GGA-PBE gives ordered Ta0.5Nb0.5Ga3 (Cmme, #67) (SL with (m, n) = (2, 2)) an average nearest-neighbor distance around Ta (CN = 12) of 2.843 Å.